DFT results

rocksalt calcium selenide (Fm-3m, cubic), external pressure of 2 GPa | DFT-PBEsol | effective mass of electrons 0.36 m_e
hexagonal lanthanum oxysulfide | PBE+D3(BJ) (remark: doubtful) | effective mass of electrons 1.01 m_e
zincblende beryllium selenide (F-43m, cubic) | DFT (LDA) | effective mass of electrons 0.34 m_e
β-strontium cyanamide, +1.6% (0001) biaxial strain | DFT-PBEsol | effective mass of electrons 0.59 m_e
In2AlP2As (I-4m2, tetragonal) | PBE+D3(BJ) | effective mass of electrons 0.09 m_e
scheelite-type barium molybdate (I4_1/a, tetragonal), external pressure of 6 GPa | DFT (LDA) | effective mass of electrons 1.59 m_e
ordered Ga0.5Al0.5N (P3m1, trigonal) | optB88-vdW | effective mass of electrons 0.23 m_e
PdTiGe (F-43m, cubic) | DFT (LDA) | effective mass of electrons 1.14 m_e
SnCdSSe (R3m, rhombohedral), in the unit cell of PbSnSSe | DFT-PBEsol (remark: doubtful) | effective mass of electrons 0.19 m_e
ordered Ga0.75Al0.25P (R3m, rhombohedral), in the unit cell of Ga3AlAs4 | DFT-PBEsol | effective mass of electrons 0.08 m_e
NaNCO (R3m) | WC | effective mass of electrons 0.66 m_e
HfPtSi (F-43m) | DFT (LDA) | effective mass of electrons 1.05 m_e
B3 zinc(II) oxide | DFT-PBE | effective mass of electrons 0.13 m_e; vs expt.: ZnO (phase not stated): electron mass = 0.24 m_e (single crystal, bare mass, above LO phonon frequency, Faraday effect)
villiaumite (sodium fluoride), under uniaxial strain of -3% in the [110] direction, other dimensions fixed | r²SCAN+D4 | effective mass of electrons 0.57 m_e
ordered Mg0.5Cd0.5Te (P-4m2, tetragonal) | DFT (LDA) | effective mass of electrons 0.11 m_e
boron arsenate (BAsO4) (I-4, tetragonal), in the unit cell of BPO4 | DFT-r2SCAN | effective mass of electrons 0.65 m_e
HgBeS2 (P-4m2, tetragonal) | DFT-PBE | effective mass of electrons 0.17 m_e
Hg3BeS4 (P-43m, cubic) | DFT-PBE | effective mass of electrons 0.09 m_e
elpasolite cesium silver bismuth chloride | MS2 | effective mass of electrons 0.38 m_e
ordered AlAs0.5Sb0.5 (P-4m2, tetragonal), external pressure of 2 GPa | DFT-r2SCAN | effective mass of electrons 0.21 m_e
cubic potassium silicofluoride (Fm-3m, cubic) | DFT-PBE | effective mass of electrons 0.57 m_e
InAlN2 (R3m) | LAK | effective mass of electrons 0.19 m_e
Zn2CaP2 (P-3m1, trigonal) | RPBE+D3 | effective mass of electrons 0.34 m_e
ordered Mg0.5Zn0.5S0.5Se0.5 (P3m1, trigonal), external pressure of 3 GPa | LDA (VWN) | effective mass of electrons 0.17 m_e
B1 barium telluride, under uniaxial strain of +1.5% in the [110] direction | rSCAN (remark: doubtful) | effective mass of electrons 0.37 m_e
cubic BAs (F-43m), +1.6% biaxial strain in the (111) plane, other dimensions held | MS2 | effective mass of electrons 0.30 m_e
rock-salt CaTe (Fm-3m), at 1.5 GPa | DFT-PBEsol | effective mass of electrons 0.31 m_e
lithium azide (LiN3) (R-3m, rhombohedral) | DFT-PBEsol | effective mass of electrons 1.62 m_e
ordered Sc0.5Al0.5N (P3m1, trigonal) | revTPSS | effective mass of electrons 1.21 m_e
w-boron nitride (P6_3mc, hexagonal), -0.8% (11-20) biaxial strain | mBJ | effective mass of electrons 0.43 m_e
KNbO2 (P63/mmc) | DFT (LDA) | effective mass of electrons 0.63 m_e
Cu4I3Cl (P-43m) | DFT-PBEsol | effective mass of electrons 0.16 m_e